Computed values

Experiment gives HfB (Fm-3m) a band gap of 0 eV (cubic, a metal, no gap).
Q: What does r²SCAN give for rock-salt HfB in Fm-3m?
A: The calculated VBM–CBM gap is 0.00 eV.